Calculated properties

## BaSrAu2AsP [C2221]
optPBE-vdW results
remark: doubtful: it includes the strain energy of another functional's geometry
energy of mixing from BaSrAu2P2 and BaSrAu2As2 in the I-4m2 structure: 2.851 meV/atom